Computed values

Compound & Case & Theory & Remark & DOS within ~0.2 eV of E$_F$ [states/eV per atom] \\
\hline
YbAuSb & (10-10) film, about 8 Å thick & PBEsol & doubtful: the average over energy may be far from the value at the Fermi level itself, and can even change the other way & 3.686 \\